When rock-salt rubidium bromide (Fm-3m) (at 2 GPa) is calculated with DFT (r2SCAN), the hole effective mass mh* harmonically averaged over directions is 1.292 m₀ and the melting temperature Tm is 1105 K. When RbBr (cubic, Fm-3m) at ambient pressure is measured, the melting point is 682 °C. We ran DFT (PBEsol) on hcp Ru (P63/mmc) (-3.6% biaxial strain in the (11-20) plane) (remark: without LO-TO splitting) and found that its top zone-centre optical mode is 328 cm⁻¹. When a two-dimensional crystal of ZrSn3S8 (zirconium tin sulfide) is calculated with DFT-LDA, the CBM effective mass is 0.36 m₀. We ran PBEsol+D3 on MgSnO2 (magnesium tin oxide) (P4mm) (at 4 GPa) and found that its hole effective mass mh* harmonically averaged over directions is 0.844 m₀. We ran DFT-LDA on NbHfO4 (niobium hafnium oxide) (Cmmm) and found that its density of electronic states g(E) within roughly 0.2 eV on either side of the Fermi level is 0.503 states/eV per atom. When Ta6CN5 (P2/m) is calculated with PET-MAD-S 1.6 (machine-learned potential), the mean atomic volume is 10.8 Å³ per atom. We ran rSCAN on the Lu-In compound LuIn3 (Pm-3m) and found that its density of electronic states g(E) within roughly 0.2 eV on either side of the Fermi level is 0.406 states/eV per atom. We ran DFT (PBE) on MgZn2O3 (magnesium zinc oxide) (Cmc21) (-2% biaxial strain in the (010) plane) and found that its mean atomic volume is 12.1 Å³ per atom. We ran AM05 on SiGe (Cm) and found that its E_f is 0.02 eV/atom. We ran DFT (r2SCAN) on SnSi3 (tin silicide) (P3m1) (remark: without LO-TO splitting) and found that its top zone-centre optical mode is 467 cm⁻¹. When Co3NiSi8 (R-3m) (-2% uniaxial strain along [1-100]) is calculated with GFN1-xTB (tight binding), the ΔE vs. the undeformed cell is 2.121 meV/atom and the stress along the uniaxial loading direction (positive for tension) is -2.470 GPa. When TiCo6Ge6 (titanium cobalt germanide) (P6/mmm) is calculated with DFT (PBEsol), the density of electronic states g(E) within roughly 0.4 eV on either side of the Fermi level is 0.792 states/eV per atom. When In3Al5N8 (indium aluminum nitride) (Cm) is calculated with DFT (PBEsol), the mean bond length between the In site and its 4 nearest neighbours is 2.120 angstrom. We ran PBE0@PBE on AlB3N4 (P-4m2) (-1.5% biaxial strain in the (110) plane) and found that its calculated minimum direct energy gap is 5.397 eV. We ran SevenNet-0 (machine-learned potential) on Zr2CTe (P63/mmc) and found that its E_f is -0.93 eV/atom. We ran GW (G0W0@PBE) on altaite (lead telluride) (+2.4% biaxial strain in the (111) plane, other dimensions held) and found that its calculated bandgap is 0.85 eV. Experiment gives unstrained PbTe (NaCl type, Fm-3m) a band gap of 0.29 eV (at L). We ran DFT (PBEsol) on niobium phosphide (P-6m2) and found that its density of electronic states g(E) within roughly 0.2 eV on either side of the Fermi level is 0.252 states/eV per atom and its mean Fermi velocity ⟨vF⟩ is 3.135 10⁵ m/s. When Sb2SSeTe (R3m) (-1.5% biaxial strain in the (0001) plane) is calculated with PBE+D3(BJ), the ΔE vs. the undeformed cell is 3.663 meV/atom and the mean biaxial stress (tension positive) is -1.451 GPa. When GeSi5 (C2/m) is calculated with DFT-LDA, the mean atomic volume is 20.1 Å³ per atom. We ran SevenNet-0 (machine-learned potential) on zinc-blende silver bromide (+1.5% biaxial strain in the (001) plane, other dimensions held) and found that its ΔE vs. the undeformed cell is 2.655 meV/atom and its mean biaxial stress (tension positive) is 0.876 GPa. When HfSiC2 (P3m1) is calculated with LAK (remark: doubtful: it includes the strain energy of another functional's geometry), the E_f is -0.17 eV/atom. We ran DFT (PBEsol) on the Ir-Rh-Al compound IrRh4Al5 (P4/m) and found that its mean atomic volume is 13.2 Å³ per atom. When CuCr4AlTe8 (copper chromium aluminum telluride) (F-43m) is calculated with DFT (PBE), the largest atomic spin magnetic moment is 2.971 Bohr magnetons. When sodium niobate (R3m) (+1.5% biaxial strain in the (0001) plane, other dimensions held) is calculated with DFT (PBE) (remark: doubtful), the average nearest-neighbor distance ⟨dNN⟩ is 2.025 angstrom.